According to r2SCAN meta-GGA, Ta<sub>6</sub>Cr<sub>5</sub>Mn (Immm) has an average QTAIM atomic volume of Ta of 16.0 Å^3, an average QTAIM atomic volume of Cr of 13.3 Å^3 and an average QTAIM atomic volume of Mn of 14.4 Å^3. According to r2SCAN meta-GGA, Yb<sub>2</sub>RuB<sub>6</sub> (Pbam) has an average QTAIM atomic volume of Yb of 12.4 Å^3, an average QTAIM atomic volume of Ru of 14.4 Å^3 and an average QTAIM atomic volume of B of 9.0 Å^3. According to r2SCAN meta-GGA, LuZrF<sub>7</sub> (P2<sub>1</sub>) has an average QTAIM atomic volume of Lu of 11.2 Å^3, an average QTAIM atomic volume of Zr of 9.9 Å^3 and an average QTAIM atomic volume of F of 15.4 Å^3. At the r2SCAN meta-GGA level, GdOsB4 (Pbam) shows an average QTAIM atomic volume of Gd of 14.0 Å^3, an average QTAIM atomic volume of Os of 15.3 Å^3 and an average QTAIM atomic volume of B of 8.2 Å^3. According to r2SCAN meta-GGA, Y3Ru2Au (P4/mmm) has an average QTAIM atomic volume of Y of 14.8 Å^3, an average QTAIM atomic volume of Ru of 25.8 Å^3 and an average QTAIM atomic volume of Au of 28.2 Å^3. According to r2SCAN meta-GGA, La<sub>2</sub>RuPd (Amm2) has an average QTAIM atomic volume of La of 23.0 Å^3, an average QTAIM atomic volume of Ru of 25.6 Å^3 and an average QTAIM atomic volume of Pd of 26.2 Å^3. At the r2SCAN meta-GGA level, BaCu2In (P63/mmc) shows an average QTAIM atomic volume of Ba of 31.4 Å^3, an average QTAIM atomic volume of Cu of 20.2 Å^3 and an average QTAIM atomic volume of In of 28.7 Å^3. According to r2SCAN meta-GGA, Sc<sub>2</sub>O<sub>2</sub>S (P-3m1) has an average QTAIM atomic volume of Sc of 8.9 Å^3, an average QTAIM atomic volume of O of 12.9 Å^3 and an average QTAIM atomic volume of S of 23.9 Å^3. According to r2SCAN+rVV10, Tl<sub>2</sub>TeAt<sub>4</sub> (I4/mmm) has an average QTAIM atomic volume of Tl of 32.7 Å^3, an average QTAIM atomic volume of Te of 41.8 Å^3 and an average QTAIM atomic volume of At of 48.8 Å^3. At the r2SCAN+rVV10 level, Ca<sub>5</sub>Sn<sub>2</sub>Bi<sub>2</sub> (Cmce) shows an average QTAIM atomic volume of Ca of 16.0 Å^3, an average QTAIM atomic volume of Sn of 46.9 Å^3 and an average QTAIM atomic volume of Bi of 54.7 Å^3. According to r2SCAN+rVV10, SrLaCuTe<sub>2</sub>Se (Cmcm) has an average QTAIM atomic volume of Sr of 20.4 Å^3, an average QTAIM atomic volume of La of 22.0 Å^3, an average QTAIM atomic volume of Cu of 16.5 Å^3, an average QTAIM atomic volume of Te of 41.8 Å^3 and an average QTAIM atomic volume of Se of 32.4 Å^3. According to r2SCAN meta-GGA, ScIr<sub>5</sub>P (P4/mmm) has an average QTAIM atomic volume of Sc of 8.7 Å^3, an average QTAIM atomic volume of Ir of 16.9 Å^3 and an average QTAIM atomic volume of P of 10.4 Å^3. At the r2SCAN meta-GGA level, CaLa<sub>2</sub>Pt<sub>4</sub>Ge<sub>3</sub> (P-4m2) shows an average QTAIM atomic volume of Ca of 12.4 Å^3, an average QTAIM atomic volume of La of 21.9 Å^3, an average QTAIM atomic volume of Pt of 24.7 Å^3 and an average QTAIM atomic volume of Ge of 17.6 Å^3. At the r2SCAN meta-GGA level, Mg<sub>13</sub>Ga<sub>2</sub> (P-1) shows an average QTAIM atomic volume of Mg of 17.7 Å^3 and an average QTAIM atomic volume of Ga of 49.5 Å^3. According to r2SCAN meta-GGA, Au2SbSe (R-3m) has an average QTAIM atomic volume of Au of 22.1 Å^3, an average QTAIM atomic volume of Sb of 21.0 Å^3 and an average QTAIM atomic volume of Se of 21.6 Å^3. According to r2SCAN meta-GGA, Ni<sub>2</sub>Pd<sub>5</sub>Pt<sub>2</sub> (C2/m) has an average QTAIM atomic volume of Ni of 10.8 Å^3, an average QTAIM atomic volume of Pd of 14.6 Å^3 and an average QTAIM atomic volume of Pt of 16.9 Å^3. According to r2SCAN+U, Sr3Fe2IrO9 (C2/m) has an average QTAIM atomic volume of Sr of 15.6 Å^3, an average QTAIM atomic volume of Fe of 7.3 Å^3, an average QTAIM atomic volume of Ir of 10.3 Å^3 and an average QTAIM atomic volume of O of 12.3 Å^3. At the r2SCAN+rVV10 level, C<sub>6</sub>H<sub>8</sub>Cl<sub>2</sub>CuN<sub>2</sub> (C2/m) shows an average QTAIM atomic volume of N of 12.0 Å^3, an average QTAIM atomic volume of H of 5.6 Å^3, an average QTAIM atomic volume of Cu of 10.8 Å^3, an average QTAIM atomic volume of C of 9.0 Å^3 and an average QTAIM atomic volume of Cl of 29.8 Å^3. At the r2SCAN+rVV10 level, TlLaP<sub>2</sub>Se<sub>6</sub> (P2<sub>1</sub>/c) shows an average QTAIM atomic volume of Tl of 30.3 Å^3, an average QTAIM atomic volume of La of 22.0 Å^3, an average QTAIM atomic volume of P of 14.6 Å^3 and an average QTAIM atomic volume of Se of 31.1 Å^3. According to r2SCAN+U, BaSrNiWO<sub>6</sub> (F-43m) has an average QTAIM atomic volume of Ba of 20.4 Å^3, an average QTAIM atomic volume of Sr of 16.4 Å^3, an average QTAIM atomic volume of Ni of 8.6 Å^3, an average QTAIM atomic volume of W of 8.3 Å^3 and an average QTAIM atomic volume of O of 12.4 Å^3. According to r2SCAN meta-GGA, Fe<sub>3</sub>Ir<sub>2</sub> (C2/m) has an average QTAIM atomic volume of Fe of 10.1 Å^3 and an average QTAIM atomic volume of Ir of 17.3 Å^3. According to r2SCAN+rVV10, Ba<sub>2</sub>VSe<sub>4</sub> (P2<sub>1</sub>/m) has an average QTAIM atomic volume of Ba of 27.6 Å^3, an average QTAIM atomic volume of V of 11.2 Å^3 and an average QTAIM atomic volume of Se of 36.1 Å^3. According to r2SCAN meta-GGA, Pu<sub>3</sub>Au<sub>4</sub>Zn<sub>2</sub> (C2/m) has an average QTAIM atomic volume of Pu of 21.0 Å^3, an average QTAIM atomic volume of Au of 24.9 Å^3 and an average QTAIM atomic volume of Zn of 15.5 Å^3. At the r2SCAN meta-GGA level, SrLa<sub>2</sub>Pd<sub>2</sub> (P4/mbm) shows an average QTAIM atomic volume of Sr of 25.1 Å^3, an average QTAIM atomic volume of La of 26.7 Å^3 and an average QTAIM atomic volume of Pd of 31.7 Å^3.